## [Fe(C2H7NO)(OH)(H2O)2]⁺ in aqueous solution, trigonal bipyramidal, quintet, ligand bound by 1 alcohol OH and 1 amine N, protonated at coordinated alcohol O; ligand, in any protonation state: ethanolamine
B3LYP-D4/C-PCM with 12 explicit outer waters results
mean bond length from Fe to the ligand's amine N: 2.136 Å
mean bond length from Fe to the ligand's alcohol OH: 2.269 Å
mean bond length from Fe to hydroxide: 1.968 Å
mean bond length from Fe to water: 2.138 Å
number of hydrogen bonds donated to the outer waters: 6
number of hydrogen bonds accepted from the outer waters: 5